Computed values

1T-SnS$_2$, uniaxial [1$\bar{1}$00] strain of -3%, laterally clamped | r2SCAN+D3(BJ) | mean nearest-neighbour distance: 2.531 Å | shortest center-to-vertex distance in the S coordination polyhedron: 2.531 Å | maximum first-shell S–neighbour separation r$_{max}$: 2.564 Å